Simulation summary

According to HSE06 hybrid DFT, the (110) surface of La5AgZn4 (P4/mmm) (5.3 Å film) (remark: doubtful: the cells may differ in a second way, such as a distortion that only some of them made, so their differences needn't come from the stated change) has a work function of 2.80 eV.
At the HSE06 hybrid DFT level, monoclinic NiBaGe2 (P21/m, monoclinic) shows a near-Fermi-level density of states (DOS, window half-width ≈ 0.4 eV) of 0.446 states/eV per atom.
At the EAM (force field) level, orthorhombic Al4Pt7Pd5 (Amm2, orthorhombic) (remark: doubtful) shows a bulk modulus B of 224 GPa.
At the r2SCAN meta-GGA level, BaCa4Te2Se3 (Cm) shows a m_h* (harmonic average over directions) of 0.454 m_0 and a mixing energy relative to BaCa4Te5 and BaCa4Se5 in the C2/m structure of 22.91 meV atom⁻¹.
At the r2SCAN meta-GGA level, a neutral Zn antisite on the Mg site (Zn_Mg) in tetragonal Zn2MgS3 (I-4m2, tetragonal) (30-site supercell) shows a calculated largest energy gap near the Fermi level of 2.950 eV and a calculated electronic gap between occupied and empty levels of 2.950 eV.
At the GGA-PBEsol level, Ni substituting for Mn in VCr2Mn (I4/mmm) (1 in 8) shows a near-Fermi-level density of states (DOS, window half-width ≈ 0.4 eV) of 0.855 states/eV per atom, a degree of spin polarisation around E_F of 2.15 % and a largest local magnetic moment (spin contribution) of 0.308 μB.
According to r2SCAN meta-GGA, neutral H in an interstitial position (H_i) in triclinic Sc3Si5 (P1, triclinic) (32-site supercell) has a maximum displacement of a host atom from its unrelaxed position of 0.131 angstrom.
At the MACE-MPA-0 (machine-learned potential) level, orthorhombic Ir3RhCo2Sr3Ge6 (F222, orthorhombic) shows a transverse sound velocity v_t of the polycrystalline aggregate of 2.297 km/s and a Debye temperature from elastic constants of 283.6 K.